Au2InBi2 [P63/mmc], at 8 GPa
functional: BLYP
density of states within about 0.2 eV of the Fermi level: 0.331 states/eV per atom

FeCN₂ [P-6m2]
functional: SevenNet-l3i5 (machine-learned potential)
formation energy: 0.14 eV per atom